- ordered ZnS0.5Se0.5 in P3m1, -2.25% uniaxial strain along [0001], other dimensions held: PBE E_strain 5.229 meV/atom, tension-positive uniaxial stress -2.921 GPa
- ordered Cd0.5Zn0.5Se in P3m1, -3% uniaxial strain along [1-100], other dimensions held: PET-OMat-S (machine-learned potential) E_strain 5.503 meV/atom, tension-positive uniaxial stress -2.250 GPa
- GeSSe, 2D sheet, -1% biaxial strain in its plane: PBEsol E_strain 2.114 meV/atom, average in-plane stress (tensile positive) -0.934 N/m
- 4H-SiC, +3.6% shear strain between [11-20] and [1-100]: SevenNet-0+D3(BJ) (machine-learned potential) E_strain 5.033 meV/atom, shear stress σ_s 4.375 GPa
- ordered CdS0.875Se0.125 in P3m1, +4.5% uniaxial strain along [1-100]: Stillinger-Weber (force field) E_strain 15.39 meV/atom, tension-positive uniaxial stress 4.330 GPa
- LuGaO3 in P63/mmc, -0.5% biaxial strain in the (0001) plane: PET-OMAD-S (machine-learned potential) E_strain 0.596 meV/atom, direction-averaged in-plane stress σ_ip (positive for tension) -1.631 GPa
- calcium tin zinc oxide (CaSn2ZnO4) in I4mm, +1% biaxial strain in the (001) plane: PBE+D3(BJ) E_strain 1.229 meV/atom, direction-averaged in-plane stress σ_ip (positive for tension) 1.173 GPa
- Li5NCl2 in R-3m, +0.75% uniaxial strain along [1-100]: optB88-vdW E_strain 0.183 meV/atom, tension-positive uniaxial stress 0.551 GPa
- WMoN2 in Pmm2, -1.5% uniaxial strain along [100]: SevenNet-0 (machine-learned potential) E_strain 2.325 meV/atom, tension-positive uniaxial stress -4.846 GPa
- wurtzite CdTe in P63mc, +1% uniaxial strain along [1-100], other dimensions held: SevenNet-0 (machine-learned potential) E_strain 0.539 meV/atom, tension-positive uniaxial stress 0.473 GPa
- double perovskite Ba2CaMoO6, +3% biaxial strain in the (001) plane: SCAN E_strain 19.79 meV/atom, direction-averaged in-plane stress σ_ip (positive for tension) 7.126 GPa
- ordered Ga0.75Al0.25Sb in P3m1, +2.25% shear strain between [1-100] and [11-20]: PBEsol E_strain 1.543 meV/atom, shear stress σ_s 0.680 GPa
- ordered Sn0.1Si0.4Ge0.5 in R3m, -2.25% biaxial strain in the (0001) plane: MACE-MPA-0 (machine-learned potential) E_strain 10.38 meV/atom, direction-averaged in-plane stress σ_ip (positive for tension) -3.302 GPa
- barium zinc tungsten oxide (Ba2ZnWO6) in Fm-3m, +2.4% uniaxial strain along [110], other dimensions held: PBEsol E_strain 4.937 meV/atom, tension-positive uniaxial stress 5.222 GPa
- BaTeSe in Fmmm, +0.5% biaxial strain in the (010) plane: PBEsol E_strain 0.321 meV/atom, direction-averaged in-plane stress σ_ip (positive for tension) 0.450 GPa
- ordered Mg0.2Zn0.8S0.8Se0.2 in R3m, +4.5% uniaxial strain along [0001], other dimensions held: MACE-MPA-0 (machine-learned potential) E_strain 15.31 meV/atom, tension-positive uniaxial stress 4.890 GPa